DFT results

potassium calcium plutonium oxide (K4CaPu3O12) (#229) by r2SCAN+U → size of the Ca NMR quadrupolar coupling CQ 0.035 MHz, highest nuclear quadrupole resonance frequency of calcium 0.008 MHz
LaRh2Al10 (Cmcm) by DFT (r2SCAN) → elastic modulus c11 225 GPa, elastic modulus c12 63.5 GPa, elastic modulus c13 69.5 GPa, elastic modulus c22 239 GPa, elastic modulus c23 58.5 GPa, elastic modulus c33 206 GPa
Zr6NbRh5 (Immm) by DFT (r2SCAN) → hyperbolic bandwidth 0.00 eV, ⟨ε2^inter⟩ (800–2500 nm) 51
calcium thallium nitride (Ca2Tl2N) (#164) by DFT (r2SCAN) → total DOS at the Fermi energy calculated with SOC 0.18 per eV per atom